Calculated properties

* Si0.5Ge0.5(100)-(2×1) with one H on each dimer atom, then O added at 13.1 per nm², recoil ejection of Si(OH)2 from the surface, Si(OH)2 launched outward along the surface normal with 12.34 eV, all its atoms at one velocity, 2 Si-O surface bonds, Si 1.80 Å below the highest atom, 1.22 nm² cell at 0 K, single run, the outgoing fragment being the kicked atoms with any ligands still hanging on, minus any that broke away: r²SCAN molecular dynamics maximum decelerating force on the outgoing fragment 8.88 eV/Å, Δz at F_max for the departing fragment 0.99 Å
* initially bare monoclinic HfO2(-111), then modified (O replaced by 2 Cl: 0.8 per nm²), recoil ejection of HfCl from the surface, kick along the outward normal to the group HfCl as a whole with ligands that it shared with its neighbours, which has 5 Hf-O, 1 Hf-Cl and 1 Cl-Hf bonds to the surface and whose Hf lies 1.77 Å below the highest atom, 1.31 nm² cell at 0 K, one trajectory after a recoil of 19.6 eV, the departing fragment being the kicked atoms with any ligands that hung on them, less any that have broken away: r²SCAN molecular dynamics (remark: may be off, as the trajectory didn't conserve energy well) maximum decelerating force on the outgoing fragment 7.30 eV/Å, Δz at F_max for the departing fragment 2.70 Å